## gas-phase ligand exchange between SiH2Cl2 and BH3 to form SiH3Cl and BH2Cl
CCSD(T)//ωB97X-D3(BJ) results
remark: not checked against measurements
reaction enthalpy ΔHr (298 K): -5.3 kJ mol⁻¹

## gas-phase reaction VCp2 + H2O → VCp(OH) + CpH
PBE0-D3(BJ) results
remark: not checked against measurements
ΔrH(298 K): 119.1 kJ mol⁻¹
ΔrS(298 K, 1 bar): 43 J/(mol K)

## gas-phase reaction MoOCl4 + SiH(OSiH3)3 → MoO(Si(OSiH3)3)Cl3 + HCl, second reactant: a molecular model of a hydride; surface modeled: silica
r2SCAN-D4//ωB97X-D3(BJ) results
remark: not checked against measurements; a species has a lower, rearranged form
reaction enthalpy ΔHr (298 K): 50.9 kJ mol⁻¹

## gas-phase oxidative addition of HCl to Ir(CH2CHCH2)(CO)3 to form IrH(CH2CHCH2)Cl(CO)3
CCSD(T)//ωB97X-D3(BJ) results
remark: the same calculation in ωB97M-V missed its lab check on transition metals' reaction enthalpies; the path may end in a higher isomer of the product
reaction enthalpy ΔHr (298 K): -22.4 kJ mol⁻¹

## the gas-phase reaction CoCp2 + H2O → CoCp(OH) + CpH
r2SCAN-D4//PBE0-D3(BJ) results
remark: not checked against measurements; a ground state's spin is unsure
ΔrH(298 K): 133.0 kJ mol⁻¹

## the gas-phase protolysis Pt(MeCp)(CH3)3 + HCOOH → Pt(HCOO)(CH3)3 + MeCpH, MeCpH: 1-methylcyclopentadiene
PBE0-D3(BJ)//ωB97X-D3(BJ) results
remark: the same calculation in ωB97M-V missed its lab check on transition metals' reaction enthalpies
reaction enthalpy ΔHr (298 K): 53.7 kJ mol⁻¹

## gas-phase reaction CH3CH2CH2N(CH3)CH3 → CH3CH2CH2 + N(CH3)2
ωB97M-V//PBE0-D3(BJ) results
remark: not checked against measurements
heat of reaction, ΔH, at 298 K: 325.6 kJ mol⁻¹

## gas-phase reaction SiCl3(CH2CH2CH3) + Si(OH)(NH2)3 → Si(NH2)3(OSiCl2(CH2CH2CH3)) + HCl, second reactant: a molecular model of a silanol on nitride; surface modeled: silicon nitride
r2SCAN-D4//ωB97X-D3(BJ) results
remark: not checked against measurements
reaction enthalpy ΔHr (298 K): -41.8 kJ mol⁻¹

## the gas-phase protolysis NbF5 + (CH3)3CNH2 → Nb((CH3)3CNH)F4 + HF
r2SCAN-D4//ωB97X-D3(BJ) results
remark: the same calculation in ωB97M-V missed its lab check on transition metals' reaction enthalpies
reaction enthalpy ΔHr (298 K): 55.6 kJ mol⁻¹

## gas-phase reaction RhF3 + NH3 → RhF2(NH2) + HF
PBE0-D3(BJ) results
remark: not checked against measurements; a ground state's spin is unsure
ΔrH(298 K): -56.2 kJ mol⁻¹
ΔrS(298 K, 1 bar): -5 J/(mol K)

## gas-phase reaction Al(CH3CH(CH2)CH3)2(acac) → Al(CH3C(O)CHC(CH2)O)(CH3CH(CH2)CH3) + CH3CH(CH3)CH3, acac: acetylacetonate
RPBE//PBE0-D3(BJ) results
remark: not checked against measurements
heat of reaction, ΔH, at 298 K: 54.5 kJ mol⁻¹

## gas-phase reaction Rh(MeCp)(CO)2 + NH3 → Rh(NH2)(CO)2 + MeCpH
PBE0-D3(BJ) results
remark: not checked against measurements
ΔrH(298 K): 179.9 kJ mol⁻¹
ΔrS(298 K, 1 bar): 40 J/(mol K)